Crystal & Symmetry & System & Method & Remark & Result \\
\hline
Ti$_{6}$Mo$_{2}$Zn & #12 & (001) surface plane, Zn-terminated, with Ti beneath and, on the other side, Ti-terminated, with Ti and Ti beneath & r²SCAN & - & average surface energy of the two slab faces 1.85 J m-2; azimuthally averaged mean surface stress (tensile > 0) 1.2 N/m \\
zinc-blende GaAs & F-43m & B on Ga's site next to a vacancy of As & HSE06 & the host may rearrange around B_Ga–v_As(-1); B_Ga–v_As can rearrange into a lower defect & net spin moment at charge -1 0 μB \\
Rb2SbB3O8 & P21/c & self-trapped electron & r²SCAN & - & polaron binding energy 1.15 eV; level position below the CBM 3.08 eV; lattice distortion energy 1.93 eV; activation energy for hopping 0.60 eV \\
CaLa$_{2}$Se$_{4}$ & #122 & (001) surface plane, terminated by a half layer of La, with 2 Se beneath & r²SCAN+rVV10 & - & surface energy per unit area 0.91 J m-2 \\
Ni(VO)$_{2}$(PO$_{4}$)$_{2}$ & #14 & - & r²SCAN+U & - & atomic volume 11.2 Å³/atom \\
ZnSc2Se4 & Fd-3m & (100) surface, ending in half a plane of Zn over Sc2Se4, from the bulk band edges & r²SCAN & - & E$_{vac}$ − E$_{CBM}$ 5.37 eV \\
Zn$_{2}$InPN$_{4}$ & #31 & (110) surface plane, In-terminated, with N beneath & r²SCAN & - & outward shift δz of outer In atoms with respect to mid-slab -0.20 angstrom \\
Mn$_{0.125}$Zr$_{0.875}$O$_{2}$ & #14 & disordered solid solution & HSE06 & - & calculated VBM–CBM gap 3.01 eV \\
SiSeS & #14 & P atom occupying a Si lattice site, in the growth that favours it most & r²SCAN+rVV10 with HSE06 band edges & - & E$_{f}$(q = +1, E$_{F}$ = E$_{VBM}$) -0.86 eV; E$_{f}$(q = 0, E$_{F}$ = E$_{VBM}$) 1.06 eV; E$_{f}$(q = -1, E$_{F}$ = E$_{VBM}$) 3.11 eV \\
TlBF$_{4}$ & #62 & (101) surface plane, Tl-terminated, with 2 F beneath, from the bulk band edges & r²SCAN & - & E$_{vac}$ − E$_{CBM}$ 1.41 eV \\
HfCrP & Pnma & dilute Mn solute & r²SCAN & it replaces Cr & enthalpy of dissolution per solute atom at saturation 0.20 eV; solute misfit volume -0.7 Å³ per solute atom; impurity magnetic moment 2.9 μB \\
wurtzite GaN & #186 & Mg-Si pair ($\mathrm{Mg_{Ga}}$–$\mathrm{Si_{Ga}}$) & HSE06 & - & E$_{bind}$ for E$_{F}$ at the VBM (energy released on pairing) 0.44 eV; E$_{bind}$ for E$_{F}$ at midgap (energy released on pairing) 0.57 eV; E$_{bind}$ for E$_{F}$ at the CBM (energy released on pairing) 0.57 eV; E$_{bind}$ for neutral pair from neutral constituents (energy released on pairing) 3.64 eV \\